Simulation summary

| compound | system | theory | remark | result |
|---|---|---|---|---|
| a-In–Ga–Zn–O with cation ratio In:Ga:Zn = 1:1:2 | O atom (bonded to 1 Ga and 2 Zn at 1.84 to 1.97 Å), undefected host, quenched structure no. 3 | r2SCAN with semicore states | such values missed their lab check; a learned potential made the glass | ¹⁷O C_Q 6.22 MHz |
| glassy InGaZnO4 | O atom (bonded to 2 In and 2 Ga; 3.97 Å from the defect) at an O vacancy (charge +2; the missing O was bonded to 2 In and 1 Zn; nearest metals Zn at 2.1 Å, In at 2.2 Å, In at 2.4 Å, Ga at 3.1 Å and Ga at 3.4 Å) | LAK on r2SCAN geometries | such values missed their lab check; a learned potential made the glass | ¹⁷O C_Q -3.18 MHz |
| a-In–Ga–Zn–O with cation ratio In:Ga:Zn = 1:3:2 | O atom (bonded to 2 Ga and 1 Zn; to 2 Ga and 2 Zn without the defect; 2.68 Å from the defect) at interstitial H (charge -1; as H on metal; nearest metals Ga at 1.6 Å, Zn at 2.0 Å, Ga at 2.6 Å, Ga at 2.9 Å and Ga at 3.0 Å) | HSE06 on r2SCAN geometries | such values missed their lab check; a learned potential made the glass; usually not the lowest form at this charge | ¹⁷O C_Q 4.24 MHz |
| glassy Ga2O3 | O atom (bonded to 4 Ga; 3.38 Å from the defect) at interstitial H (charge -1; as a hydroxyl; nearest metals Ga at 2.4 Å, Ga at 2.4 Å, Ga at 2.5 Å, Ga at 2.8 Å and Ga at 3.2 Å) | r²SCAN | such values missed their lab check; a learned potential made the glass; metals trap two of the electrons, and in HSE06 such forms are almost never as stable as charge +1; includes a lasting rearrangement of the glass | ¹⁷O C_Q -2.97 MHz; asymmetry parameter η of the electric field gradient tensor 0.64 |
| amorphous In-Ga-Zn oxide (In:Ga:Zn = 2:1:1) | O atom (bonded to 2 In, 1 Ga and 1 Zn at 1.84 to 2.34 Å), defect-free, quenched sample 1 | HSE06 on r2SCAN geometries | such values missed their lab check; a learned potential made the glass | ¹⁷O C_Q 3.08 MHz |
| a-In–Ga–Zn–O with cation ratio In:Ga:Zn = 5:1:3 | O atom (bonded to 2 In and 2 Zn; 2.91 Å from the defect) at interstitial H (charge +1; as a hydroxyl; nearest metals Zn at 2.3 Å, Zn at 2.6 Å, In at 2.6 Å, In at 2.6 Å and Ga at 2.8 Å) | HSE06 on r2SCAN geometries | such values missed their lab check; a learned potential made the glass | ¹⁷O C_Q 3.85 MHz |
| a-In–Ga–Zn–O with cation ratio In:Ga:Zn = 3:1:2 | O atom (bonded to 3 In and 1 Ga; 3.18 Å from the defect) at an O vacancy holding one H (charge -1; as H on metal; the missing O was bonded to 1 In, 1 Ga and 2 Zn; nearest metals Zn at 1.9 Å, Ga at 1.9 Å, Zn at 2.4 Å, In at 3.2 Å and Ga at 3.4 Å) | LAK on r2SCAN geometries | such values missed their lab check; a learned potential made the glass; it may ionize in a larger cell; metals trap two of the electrons, and in HSE06 such forms are almost never as stable as charge +1 | ¹⁷O C_Q -3.68 MHz |
| a-In–Ga–Zn–O with cation ratio In:Ga:Zn = 1:4:1 | O atom (bonded to 2 In and 1 Ga; 2.65 Å from the defect) at an O vacancy (charge +2; the missing O was bonded to 1 In and 2 Ga; nearest metals In at 2.2 Å, Ga at 2.7 Å, Ga at 2.8 Å, In at 3.3 Å and Ga at 3.5 Å) | LAK on r2SCAN geometries | such values missed their lab check; a learned potential made the glass | ¹⁷O C_Q 5.00 MHz |
| a-In–Ga–Zn–O with cation ratio In:Ga:Zn = 1:1:4 | O atom (bonded to 2 In, 1 Ga and 1 Zn; 2.72 Å from the defect) at interstitial H (charge -1; as H on metal; nearest metals Ga at 1.6 Å, Zn at 2.6 Å, Zn at 2.9 Å, Zn at 3.0 Å and Zn at 3.0 Å) | LAK on r2SCAN geometries | such values missed their lab check; a learned potential made the glass; usually not the lowest form at this charge | ¹⁷O C_Q -1.59 MHz |
| a-In–Ga–Zn–O with cation ratio In:Ga:Zn = 4:1:1 | O atom (bonded to 3 In and 1 Zn at 2.01 to 2.33 Å), undefected host, quenched structure no. 3 | HSE06 on r2SCAN geometries | such values missed their lab check; a learned potential made the glass | ¹⁷O C_Q 2.12 MHz |
| Ga-Zn-O in the amorphous phase (Ga:Zn at. ratio 2:1) | O atom (bonded to 2 Ga and 1 Zn; 3.79 Å from the defect) at an O vacancy holding one H (charge -1; as H on metal; the missing O was bonded to 2 Ga and 1 Zn; nearest metals Ga at 1.4 Å, Zn at 1.5 Å, Ga at 2.1 Å, Zn at 3.1 Å and Ga at 3.3 Å) | r²SCAN | such values missed their lab check; a learned potential made the glass; metals trap two of the electrons, and in HSE06 such forms are almost never as stable as charge +1 | ¹⁷O C_Q 3.27 MHz; asymmetry parameter η of the electric field gradient tensor 0.74 |
| a-In–Ga–Zn–O with cation ratio In:Ga:Zn = 5:1:6 | O atom (bonded to 2 In and 1 Zn; 2.89 Å from the defect) at an O vacancy holding one H (charge +1; as H on metal; the missing O was bonded to 3 In; nearest metals In at 2.1 Å, In at 2.3 Å, In at 2.6 Å, In at 2.9 Å and In at 3.3 Å) | r²SCAN | such values missed their lab check; a learned potential made the glass | ¹⁷O C_Q 4.78 MHz; asymmetry parameter η of the electric field gradient tensor 0.60 |
| a-In–Ga–Zn–O with cation ratio In:Ga:Zn = 2:1:2 | O atom (bonded to 2 In and 1 Ga at 1.84 to 2.20 Å), undefected host, quenched structure no. 3 | LAK on r2SCAN geometries | such values missed their lab check; a learned potential made the glass | ¹⁷O C_Q 5.36 MHz |
| In-Ga-O in the amorphous phase (In:Ga at. ratio 1:2) | O atom (neighbours Ga at 1.85 Å (which has 4 O), Ga at 1.87 Å (4 O), Ga at 1.91 Å (4 O); 2.35 Å from the defect) at an O vacancy (charge +2; the missing O was bonded to 4 Ga; nearest metals Ga at 2.1 Å, Ga at 2.1 Å, Ga at 2.1 Å, Ga at 2.2 Å and Ga at 3.3 Å) | r²SCAN | such values missed their lab check; a learned potential made the glass | ¹⁷O C_Q 6.63 MHz; asymmetry parameter η of the electric field gradient tensor 0.38 |
| amorphous In-Zn oxide (In:Zn = 1:3) | O atom (bonded to 1 In and 3 Zn; 3.40 Å from the defect) at an O vacancy holding one H (charge +1; as H on metal; the missing O was bonded to 2 In and 1 Zn; nearest metals Zn at 1.8 Å, In at 2.1 Å, Zn at 2.7 Å, In at 2.7 Å and Zn at 2.9 Å) | LAK on r2SCAN geometries | such values missed their lab check; a learned potential made the glass; includes a lasting rearrangement of the glass | ¹⁷O C_Q 3.02 MHz |
| amorphous Ga-Zn oxide (Ga:Zn = 1:5) | O atom (of a hydroxyl; neighbours Zn at 1.94 Å (which has 4 O), Zn at 2.08 Å (4 O), Zn at 2.12 Å (4 O); H at 0.967 Å; 0.97 Å from the defect) at interstitial H (charge +1; as a hydroxyl; nearest metals Zn at 2.4 Å, Zn at 2.6 Å, Zn at 2.6 Å, Zn at 2.6 Å and Zn at 2.7 Å) | LAK on r2SCAN geometries | such values missed their lab check; a learned potential made the glass | ¹⁷O C_Q -6.65 MHz; asymmetry parameter η of the electric field gradient tensor 0.57 |